First-principles data

| crystal | symmetry | theory | theoretical VBM–CBM gap [eV] |
|---|---|---|---|
| Zn4S2SeTe | I-4, #82 | DFT-LDA | 1.43 |